{"compound": "monoclinic ordered ZnGeAs0.5P1.5", "space_group": "C2, no. 5", "system": "pressurized to 6 GPa", "method": "SCAN", "harmonic mean of the directional hole effective masses [m_e]": 0.216}
{"compound": "trigonal MgGeN2 (magnesium germanium nitride)", "space_group": "P3m1, no. 156", "method": "GGA-PBE", "remark": "doubtful: the gap is so narrow that the bands may be inverted", "harmonic mean of the directional hole effective masses [m_e]": 0.398}
{"compound": "rhombohedral ordered SnS1.25Se0.75", "space_group": "R3m, no. 160", "system": "uniaxial strain ε = -2.25% along [1-100]", "method": "r²SCAN", "harmonic mean of the directional hole effective masses [m_e]": 0.641, "energy relative to the unstrained structure [meV/atom]": 3.059, "axial stress under uniaxial loading (tensile positive) [GPa]": -1.700}
{"compound": "tetragonal SnTiBa2O6", "space_group": "P4/mmm, no. 123", "system": "uniaxial strain ∥ [110]: +4.5%, transverse dimensions constant", "method": "r²SCAN", "remark": "doubtful", "harmonic mean of the directional hole effective masses [m_e]": 1.288}
{"compound": "orthorhombic NbPb2ScO6", "space_group": "Amm2, no. 38", "system": "-1.5% (001) biaxial strain", "method": "GGA-PBEsol", "harmonic mean of the directional hole effective masses [m_e]": 0.549, "energy relative to the unstrained structure [meV/atom]": 5.208, "half-trace of the in-plane stress tensor (compression negative) [GPa]": -4.017}
{"compound": "monoclinic Au6AgRbS4", "space_group": "Cm, no. 8", "system": "uniaxial strain ε = -1% along [010]", "method": "GGA-PBE", "harmonic mean of the directional hole effective masses [m_e]": 2.007, "energy relative to the unstrained structure [meV/atom]": 1.344, "axial stress under uniaxial loading (tensile positive) [GPa]": -1.494}
{"compound": "orthorhombic HfGe3O8", "space_group": "Immm, no. 71", "method": "r²SCAN", "harmonic mean of the directional hole effective masses [m_e]": 1.588}
{"compound": "tetragonal HfSc2BaO6", "space_group": "P4/mmm, no. 123", "method": "GGA-PBEsol", "remark": "doubtful", "harmonic mean of the directional hole effective masses [m_e]": 0.977}
{"compound": "trigonal LaScO3 (lanthanum scandate)", "space_group": "P3m1, no. 156", "method": "revPBE", "harmonic mean of the directional hole effective masses [m_e]": 2.056}
{"compound": "monoclinic ordered Sn0.125Si0.875C", "space_group": "Cm, no. 8", "method": "LAK", "harmonic mean of the directional hole effective masses [m_e]": 0.716}
{"compound": "Y6ScInN8", "space_group": "C2/m", "system": "+2.25% uniaxial strain along [001], other dimensions held", "method": "GGA-PBE", "harmonic mean of the directional hole effective masses [m_e]": 0.489, "energy relative to the unstrained structure [meV/atom]": 6.422, "axial stress under uniaxial loading (tensile positive) [GPa]": 6.531}
{"compound": "orthorhombic CdZn2S3", "space_group": "Cmc21, no. 36", "method": "DFT-LDA", "harmonic mean of the directional hole effective masses [m_e]": 0.369}
{"compound": "GeSSe", "space_group": "C2", "system": "C2 order", "method": "DFT-LDA", "harmonic mean of the directional hole effective masses [m_e]": 0.511}
{"compound": "YTaO4", "space_group": "P-4m2", "method": "GGA-PBEsol", "harmonic mean of the directional hole effective masses [m_e]": 1.329}
{"compound": "LiBaTiNbO6", "space_group": "F-43m", "method": "GGA-PBEsol", "remark": "doubtful", "harmonic mean of the directional hole effective masses [m_e]": 1.429}
{"compound": "orthorhombic ordered Cd0.8Zn0.2Te", "space_group": "Imm2, no. 44", "system": "-1.5% (001) biaxial strain", "method": "optB88-vdW", "harmonic mean of the directional hole effective masses [m_e]": 0.132}
{"compound": "InGa2Al2As5", "space_group": "Cm", "system": "+2% biaxial strain in the (001) plane, other dimensions held", "method": "r²SCAN", "harmonic mean of the directional hole effective masses [m_e]": 0.156, "energy relative to the unstrained structure [meV/atom]": 9.300, "half-trace of the in-plane stress tensor (compression negative) [GPa]": 3.054}
{"compound": "rhombohedral BiLiO2", "space_group": "R-3m, no. 166", "method": "r²SCAN", "harmonic mean of the directional hole effective masses [m_e]": 1.215}
{"compound": "monoclinic Zn4S3O", "space_group": "Cm, no. 8", "system": "-2.4% (010) biaxial strain", "method": "GGA-PBEsol", "harmonic mean of the directional hole effective masses [m_e]": 0.373, "energy relative to the unstrained structure [meV/atom]": 8.589, "half-trace of the in-plane stress tensor (compression negative) [GPa]": -3.206}
{"compound": "thortveitite-type cadmium pyroarsenate", "space_group": "C2/m, no. 12", "system": "+1.5% (001) biaxial strain, out-of-plane dimension fixed", "method": "GGA-PBE", "remark": "doubtful: the differences between the cells may be largely numerical noise or rounding", "harmonic mean of the directional hole effective masses [m_e]": 1.855}
{"compound": "α-GeSe", "space_group": "Pnma", "method": "rev-vdW-DF2", "harmonic mean of the directional hole effective masses [m_e]": 0.338}
{"compound": "monoclinic ordered K0.5Na0.5HTe", "space_group": "Pm, no. 6", "method": "PBE+D3", "harmonic mean of the directional hole effective masses [m_e]": 0.647}
{"compound": "triclinic ordered In0.25Ga0.25Al0.5Sb", "space_group": "P1, no. 1", "system": "P1 chemical order, 54% hetero-pairs", "method": "LAK", "harmonic mean of the directional hole effective masses [m_e]": 0.147}
{"compound": "tetragonal TaK3O8", "space_group": "I-42m, no. 121", "method": "GGA-PBEsol", "remark": "doubtful", "harmonic mean of the directional hole effective masses [m_e]": 3.646}